Rh4S3Sc4Te in P-43m, no. 215 | HSE12 (remark: doubtful: it includes the strain energy of another functional's geometry) | mixing enthalpy with respect to F-43m ScRhTe and F-43m ScRhS 41.50 meV/atom